DFT results

[PBEsol] InI (Cmcm), at 3 GPa: longest I–neighbour distance in the first coordination sphere = 3.280 Å, relative volume change = -9.959 %